Simulation summary

[transition-state theory on rev-vdW-DF2//r²SCAN+rVV10] clean Cu(111), reaction TiI4 → TiI3* + I*, surface cell area 0.88 nm², p = 10 Pa (remark: this method missed its lab check on sticking probabilities): Arrhenius activation energy of the reaction from the adsorbed state (250 °C) = 0.18 eV, log10 of the rate constant of the reaction from the adsorbed state in s⁻¹ (250 °C) = 10.7, log10 of the reverse rate constant in s⁻¹ (250 °C) = 9.9, log10 of the forward rate per site in s⁻¹, ignoring the reverse reaction (250 °C) = 4.0
[transition-state theory on r²SCAN+rVV10] alpha-cristobalite SiO2(101) with 4.9 surface hydroxyls per nm² present as single silanols, reaction O-H* + Ru(tmm)(CO)3 → O-Ru(CO)3(tmm·H)* (Ru(tmm)(CO)3 = tricarbonyl(trimethylenemethane)ruthenium), surface cell area 1.63 nm², p = 10 Pa (remark: this method missed its lab check on sticking probabilities; the saddle may be that of another motion): Arrhenius activation energy of the reaction from the adsorbed state (250 °C) = 1.04 eV, log10 of the prefactor of the reaction from the adsorbed state in s⁻¹ (250 °C) = 11.6, log10 of the rate constant of the reaction from the adsorbed state in s⁻¹ (250 °C) = 1.5, log10 of the reverse rate constant in s⁻¹ (250 °C) = 1.7, log10 of the forward rate per site in s⁻¹, ignoring the reverse reaction (250 °C) = -6.4
[transition-state theory on HSE06-D3(BJ)//r²SCAN+rVV10] a-HfO2 with an OH site density of 6.7 sites/nm², reaction O-H* + B2H6 → O-B2H5* + H2, surface cell area 1.19 nm², p = 10 Pa (remark: r2SCAN+rVV10 missed its lab check on sticking probabilities; a lower path may exist; one patch of a glass that a learned potential made; other bonds change too): Arrhenius activation energy of the reaction from the adsorbed state (250 °C) = 0.73 eV, log10 of the rate constant of the reaction from the adsorbed state in s⁻¹ (250 °C) = 3.8, log10 of the reverse rate constant in s⁻¹ (250 °C) = 2.3, log10 of the reaction probability per collision (250 °C) = -6.4
[transition-state theory on rev-vdW-DF2//r²SCAN+rVV10] bare (100) face of TiN, reaction MoCl5 → MoCl4* + Cl* at a full inhibitor layer of iodoethane (bound by EtI → C2H5* + I*; 1.7 per nm²), less one molecule per cell,, surface cell area 1.78 nm², p = 10 Pa (remark: not checked against measurements; an unconfirmed saddle; its electronic state is in doubt; the inhibitors move aside, over an unknown barrier; with estimated vibrations): Arrhenius activation energy of the reaction from the adsorbed state (400 °C) = 1.06 eV, log10 of the rate constant of the reaction from the adsorbed state in s⁻¹ (400 °C) = 5.3, log10 of the reverse rate constant in s⁻¹ (400 °C) = 3.7, log10 of the forward rate per site in s⁻¹, ignoring the reverse reaction (400 °C) = 4.1
[transition-state theory on optB88-vdW//r²SCAN+rVV10] (2×2)-O/Ru(0001) with 1/4 ML of O at hcp sites, reaction HfCl4 → HfCl3* + Cl* at a full inhibitor layer of aniline (bound by aniline → C6H6N* + ½ H2; 4.0 per nm²), less one molecule per cell,, surface cell area 1.76 nm², p = 10 Pa (remark: not checked against measurements; from a constrained structure, not a true saddle; with estimated vibrations): Arrhenius activation energy of the reaction from the adsorbed state (250 °C) = 0.23 eV, log10 of the rate constant of the reaction from the adsorbed state in s⁻¹ (250 °C) = 10.9, log10 of the reverse rate constant in s⁻¹ (250 °C) = 8.0, log10 of the reaction probability per collision (250 °C) = 0.0
[transition-state theory on rev-vdW-DF2//r²SCAN+rVV10] clean W(110), reaction C3H7O* + H2O → iPrOH + OH* at a full inhibitor layer of isopropanol (bound by iPrOH → C3H7O* + ½ H2; 4.0 per nm²), surface cell area 1.48 nm², p = 10 Pa (remark: r2SCAN+rVV10 missed its lab check on layers' densities and losses; includes a rearrangement of the surface; the top comes before the co-reactant splits): Arrhenius activation energy of the reaction from the adsorbed state (250 °C) = 0.20 eV, log10 of the rate constant of the reaction from the adsorbed state in s⁻¹ (250 °C) = 10.1